Calculated properties

formula & symmetry & case & functional & remark & result \\
\hline
PtFe2B2 & P4/mbm & - & r²SCAN & - & mass density 10.90 g/cm3; nearest-neighbor distance averaged over all atoms 2.063 Å; lattice constant a 5.580 Å; unit-cell parameter c 3.214 Å; avg. distance from Pt to its 4 NNs 2.251 Å \\
Cd3Mg3Se4Te2 & P3m1 & - & r²SCAN & - & lattice constant a 4.384 Å; unit-cell parameter c 21.46 Å \\
Ga8As7Sb & Pm & neutral As vacancy defect (site 4 of 7), 32-atom cell & r²SCAN & - & calculated E_LUMO − E_HOMO 0.000 eV \\
Fe2Hf3Si4 & C2/m & - & r²SCAN & - & lattice constant a 9.733 Å; unit cell dimension b 3.902 Å; unit-cell parameter c 7.446 Å; mass density 9.415 g/cm3; nearest-neighbor distance averaged over all atoms 2.395 Å; conventional unit cell angle β 108.7 ° \\
Ti3WZrC5 & R3m & neutral W on the Zr site, 40-atom cell, from the pure elements & TM & doubtful: it includes the strain energy of another functional's geometry & energy of formation 1.32 eV \\
In3GaAl2N6 & C2 & (100) surface, 9.9 Å film & r²SCAN & - & VBM depth below vacuum 5.34 eV \\
AlB2As3 & I-4m2 & (100) surface, 5.3 Å film & LDA & - & WF 5.15 eV \\
Zn6TiSc2 & P6/mmm & - & r²SCAN & - & V/N 16.4 Å³/atom \\